Calculated properties

* InGaZnO₄ (indium gallium zinc oxide) (space group P2/m), hydrogen interstitial (Hᵢ), Ga and Zn ordered in rows, charge +1, atom: Zn with 5 O at 1.93 to 2.26 Å, 2.2 Å from the defect: r2SCAN ΔSCF (remark: such values missed their lab check, which had only other elements) change in zinc 2p binding energy from its perfect-crystal value 0.66 eV, initial-state contribution to the Zn 2p core-level shift relative to the perfect crystal 0.65 eV, ΔE_B(Zn 2p) due to final-state effects (vs. the pristine host) 0.01 eV